Calculated properties

trigonal ZrTaI₆ (P3̄1m) by LDA (remark: doubtful: a missing or small moment may come from starting with too little spin, or none) -> density of states within about 0.2 eV of the Fermi level 0.813 states/eV per atom
rhombohedral ordered AlAs₀.₇₅Sb₀.₂₅ (R3m) by PBEsol -> computed band gap 0.6 eV